Calculated properties

crystal  symmetry  system  functional  mean atomic volume [Å3/atom]
C₅Si₂Ta₂Ti  P3m1  under an applied pressure of 15 GPa  DFT-PBEsol  11.5